Computed values

Compound, Space group, System, Method, Remark, ΔEf [eV]
FeCa3N3, P63/m, "neutral nitrogen vacancy, 28-atom host supercell, chemical potentials taken from the elemental phases", r2SCAN+rVV10, -, 2.69
Co6TiSi5, P2/m, "neutral silicon vacancy (12-fold site), 48-atom host supercell, chemical potentials taken from the elemental phases", hybrid DFT (HSE06), doubtful: it includes the strain energy of another functional's geometry, 2.19
Pd3Ir, I4/mmm, "neutral palladium antisite on the iridium site, in the iridium-rich limit, using a cell of 32 atoms", DFT (LDA), -, -0.79
Hg2K2SO3Cl4, P21/m, "neutral sulfur antisite on the mercury site (next to 2 Cl), 24-atom host supercell, chemical potentials taken from the elemental phases", DFT (LDA), -, 2.31
Al5NiPt2Ru2, P4/mmm, "neutral aluminum antisite on the platinum site, 40-atom host supercell, chemical potentials taken from the elemental phases", DFT (PBEsol), -, 1.86
SrNa2O2, P-3m1, "neutral sodium vacancy, 45-atom host supercell, chemical potentials taken from the elemental phases", DFT (r2SCAN), -, 2.75
AgPt2Mn, P4/mmm, "neutral platinum antisite on the silver site, 32-atom host supercell, chemical potentials taken from the elemental phases", DFT (PBEsol), -, -0.07
Pt2Co7Fe5, C2/m, "neutral iron antisite on the cobalt site (next to 6 Co, 7 Fe and 1 Pt), 28-atom host supercell, chemical potentials taken from the elemental phases", vdW-DF, doubtful: it includes the strain energy of another functional's geometry, 0.10
MoNb2TaS8, Pmm2, "neutral niobium interstitial, 24-atom host supercell, chemical potentials taken from the elemental phases", SevenNet-l3i5 (machine-learned potential), doubtful: it includes the strain energy of another functional's geometry, -1.42
Zn3Cd3S4Te2, P3m1, "neutral tellurium vacancy (site 2 of 2), 36-atom host supercell, chemical potentials taken from the elemental phases", PET-OMAD-S (machine-learned potential), -, 2.90
La4Te7, Cmm2, "neutral lanthanum vacancy, in the lanthanum-rich limit, using a cell of 33 atoms", DFT (PBEsol), doubtful: it relaxed to a cell whose proportions differ from the given one's by over 8%, 4.92
Zn3Au6Sr2, R-3c, "neutral oxygen interstitial, 44-atom host supercell, chemical potentials taken from the elemental phases", DFT (r2SCAN), -, -1.69
GaZnAu2Sr, I-4m2, "neutral strontium interstitial, 25-atom host supercell, chemical potentials taken from the elemental phases", TM, doubtful: it includes the strain energy of another functional's geometry, 1.43
Mn2Sr3O7, I4/mmm, "neutral strontium vacancy (12-fold site), 48-atom host supercell, chemical potentials taken from the elemental phases", BEEF-vdW, not the ground state; doubtful: it includes the strain energy of another functional's geometry, 8.53
AlHf3C2 MAX phase, P63/mmc, "neutral hafnium vacancy (6-fold site), 36-atom host supercell, chemical potentials taken from the elemental phases", DFT (PBEsol), -, 8.13
CuInS2, R3m, "neutral S vacancy (next to 1 Cu and 3 In), 28-atom cell, from the pure elements", DFT (LDA), doubtful: it includes the strain energy of another functional's geometry, 2.44